Task: estimate the CCSD(T)//ωB97X-D3(BJ) result for the gas-phase ion-pair formation e⁻ + BH(OEt) → B(OEt)⁺ + H⁻ + e⁻ (remark: not checked against measurements).
Answer: thermodynamic threshold (T = 0 K) 10.40 eV

Task: estimate the r2SCAN-D4//ωB97X-D3(BJ) result for the reaction GaFBr$_{2}$(g) + e⁻ → GaBr$_{2}$⁺(g) + F(g) + 2e⁻ (remark: not checked against measurements).
Answer: thermodynamic threshold (T = 0 K) 12.99 eV

Q: What does r2SCAN-D4//ωB97X-D3(BJ) give for the gas-phase dissociative electron attachment e⁻ + GeH2(thf) → GeH2⁻ + THF (thf: tetrahydrofuran) (remark: not checked against measurements)?
A: The thermodynamic threshold (T = 0 K) is -0.46 eV.

Task: estimate the PBE0-D3(BJ)//ωB97X-D3(BJ) result for H⁻ formation from gaseous SnH$_{2}$ by electron-induced ion-pair dissociation, leaving SnH⁺ (remark: not checked against measurements).
Answer: thermodynamic threshold (T = 0 K) 9.26 eV

Task: estimate the r2SCAN-D4//ωB97X-D3(BJ) result for the gas-phase DEA reaction AsF$_{2}$ + e⁻ → AsF⁻ + F (remark: not checked against measurements).
Answer: thermodynamic threshold (T = 0 K) 3.63 eV

Task: estimate the ωB97M-V//ωB97X-D3(BJ) result for the gas-phase dissociative electron attachment e⁻ + HfMeCl2 → HfMeCl⁻ + Cl (remark: not checked against measurements).
Answer: thermodynamic threshold (T = 0 K) 4.42 eV

Q: What does B2GP-PLYP-D3(BJ)//ωB97X-D3(BJ) give for the gas-phase dissociative ionization e⁻ + Al(CH2Ph)Cl2 → AlCl2⁺ + CH2Ph + 2 e⁻ (remark: not checked against measurements; spin-contaminated)?
A: The thermodynamic threshold (T = 0 K) is 10.94 eV.

Task: estimate the PBE0-D3(BJ)//ωB97X-D3(BJ) result for the gas-phase dissociative ionization e⁻ + SiF4(NH3) → SiF3(NH3)⁺ + F + 2 e⁻ (remark: not checked against measurements).
Answer: thermodynamic threshold (T = 0 K) 12.19 eV

Q: What does B2GP-PLYP-D3(BJ)//ωB97X-D3(BJ) give for dissociative electron ionisation of an isolated SO$_{2}$H$_{2}$ molecule giving neutral HSO$_{2}$, H⁺ and 2 outgoing electrons (remark: not checked against measurements)?
A: The thermodynamic threshold (T = 0 K) is 16.45 eV.

Task: estimate the B2GP-PLYP-D3(BJ)//ωB97X-D3(BJ) result for dissociative electron attachment to gas-phase RuO$_{2}$(OH) producing RuO$_{2}$⁻ and OH (remark: not checked against measurements).
Answer: thermodynamic threshold (T = 0 K) 1.21 eV

Q: What does ωB97M-V//ωB97X-D3(BJ) give for the gas-phase ion-pair formation e⁻ + SiF3(OPh) → SiF3⁻ + OPh⁺ + e⁻ (remark: not checked against measurements)?
A: The thermodynamic threshold (T = 0 K) is 10.62 eV.

Q: What does ωB97M-V//ωB97X-D3(BJ) give for the gas-phase dissociative ionization e⁻ + Mg(vinyl)Cl → Mg(vinyl)⁺ + Cl + 2 e⁻ (remark: not checked against measurements)?
A: The thermodynamic threshold (T = 0 K) is 11.57 eV.

Task: estimate the r2SCAN-D4//ωB97X-D3(BJ) result for dissociative electron ionisation of an isolated SnF$_{4}$ molecule giving neutral SnF$_{3}$, F⁺ and 2 outgoing electrons (remark: not checked against measurements).
Answer: thermodynamic threshold (T = 0 K) 21.98 eV

Task: estimate the r2SCAN-D4//ωB97X-D3(BJ) result for the gas-phase ion-pair formation e⁻ + PdCp(OH) → Pd(OH)⁻ + Cp⁺ + e⁻ (remark: not checked against measurements; a ground state's spin is unsure).
Answer: thermodynamic threshold (T = 0 K) 9.34 eV

Q: What does PBE0-D3(BJ)//ωB97X-D3(BJ) give for the gas-phase dissociative ionization e⁻ + LaCl2(NEtMe) → LaCl2 + NEtMe⁺ (rearranged) + 2 e⁻ (remark: not checked against measurements)?
A: The thermodynamic threshold (T = 0 K) is 8.93 eV.

Task: estimate the PBE0-D3(BJ)//ωB97X-D3(BJ) result for the reaction SrH$_{2}$(g) + e⁻ → SrH⁺(g) + H(g) + 2e⁻ (remark: not checked against measurements).
Answer: thermodynamic threshold (T = 0 K) 7.56 eV

Q: What does B2GP-PLYP-D3(BJ)//ωB97X-D3(BJ) give for the gas-phase dissociative ionization e⁻ + CoCl2(PH3) → CoCl(PH3) + Cl⁺ + 2 e⁻ (remark: not checked against measurements)?
A: The thermodynamic threshold (T = 0 K) is 15.91 eV.

Task: estimate the B2GP-PLYP-D3(BJ)//ωB97X-D3(BJ) result for the gas-phase dissociative electron attachment e⁻ + Si(nBu)F2 → Si(nBu)F⁻ + F (remark: not checked against measurements).
Answer: thermodynamic threshold (T = 0 K) 4.80 eV

Task: estimate the ωB97M-V//ωB97X-D3(BJ) result for the gas-phase dissociative ionization e⁻ + GeH2F → GeH2⁺ (as loosely held pieces) + F + 2 e⁻ (remark: not checked against measurements).
Answer: thermodynamic threshold (T = 0 K) 12.88 eV

Task: estimate the B2GP-PLYP-D3(BJ)//ωB97X-D3(BJ) result for e + MoH(CO)$_{3}$ → CO + MoH(CO)$_{2}$+ + 2e (dissociative ionization, gas phase) (remark: not checked against measurements; a ground state's spin is unsure).
Answer: thermodynamic threshold (T = 0 K) 9.18 eV

Q: What does r2SCAN-D4//ωB97X-D3(BJ) give for e + Rh(CO)(NH$_{3}$) → NH$_{3}$ + Rh(CO)+ + 2e (dissociative ionization, gas phase) (remark: not checked against measurements)?
A: The thermodynamic threshold (T = 0 K) is 9.37 eV.

Q: What does CCSD(T)//ωB97X-D3(BJ) give for the gas-phase ion-pair formation e⁻ + MnOCl → MnCl⁺ + O⁻ + e⁻ (remark: not checked against measurements)?
A: The thermodynamic threshold (T = 0 K) is 10.45 eV.

Task: estimate the r2SCAN-D4//ωB97X-D3(BJ) result for the gas-phase dissociative electron attachment e⁻ + CoCp(CO) → Co(CO) + Cp⁻ (remark: not checked against measurements).
Answer: thermodynamic threshold (T = 0 K) 2.18 eV

Q: What does CCSD(T)//ωB97X-D3(BJ) give for the gas-phase dissociative electron attachment e⁻ + GaHEt2 → GaHEt⁻ + C2H5 (remark: not checked against measurements)?
A: The thermodynamic threshold (T = 0 K) is 1.93 eV.

Task: estimate the B2GP-PLYP-D3(BJ)//ωB97X-D3(BJ) result for the gas-phase dissociative ionization e⁻ + NEt → CH3CHN⁺ (rearranged) + H + 2 e⁻ (parent molecule: ethylnitrene) (remark: not checked against measurements).
Answer: thermodynamic threshold (T = 0 K) 7.62 eV

Q: What does ωB97M-V//ωB97X-D3(BJ) give for the gas-phase dissociative ionization e⁻ + YH2(NH2) → YH2 + NH2⁺ + 2 e⁻ (remark: not checked against measurements)?
A: The thermodynamic threshold (T = 0 K) is 15.52 eV.

Q: What does ωB97M-V//ωB97X-D3(BJ) give for the gas-phase DEA reaction AuF$_{3}$ + e⁻ → AuF$_{2}$⁻ + F (remark: not checked against measurements)?
A: The thermodynamic threshold (T = 0 K) is -2.49 eV.

Q: What does PBE0-D3(BJ)//ωB97X-D3(BJ) give for the gas-phase dissociative electron attachment e⁻ + Fe(C4H6)(CO)2 → Fe(CO)2⁻ + 1,3-C4H6 (ligand: butadiene) (remark: not checked against measurements; a ground state's spin is unsure)?
A: The thermodynamic threshold (T = 0 K) is 1.02 eV.

Task: estimate the B2GP-PLYP-D3(BJ)//ωB97X-D3(BJ) result for the gas-phase dissociative ionization e⁻ + MoMeF2 → MoF2 + CH3⁺ + 2 e⁻ (remark: not checked against measurements).
Answer: thermodynamic threshold (T = 0 K) 12.39 eV

Q: What does r2SCAN-D4//ωB97X-D3(BJ) give for the gas-phase electron-impact dissociative ionization P(OH) + e⁻ → OH⁺ + P + 2e⁻ (remark: not checked against measurements)?
A: The thermodynamic threshold (T = 0 K) is 16.76 eV.

Task: estimate the B2GP-PLYP-D3(BJ)//ωB97X-D3(BJ) result for the gas-phase dissociative ionization e⁻ + TaFCl2 → TaCl2 + F⁺ + 2 e⁻ (remark: not checked against measurements; a ground state's spin is unsure).
Answer: thermodynamic threshold (T = 0 K) 23.80 eV

Q: What does PBE0-D3(BJ)//ωB97X-D3(BJ) give for the gas-phase dissociative ionization e⁻ + TiF4(SMe2) → TiF4⁺ + Me2S + 2 e⁻ (remark: not checked against measurements)?
A: The thermodynamic threshold (T = 0 K) is 14.85 eV.